Calculated properties

Task: estimate the PBE+D3 result for trigonal AlGaN2 (space group #156) (+1% (11-20) biaxial strain).
Answer: m_h* (harmonic average over directions) 0.579 m_e, strain energy per atom 2.617 meV atom⁻¹ and average in-plane stress (tensile positive) 3.904 GPa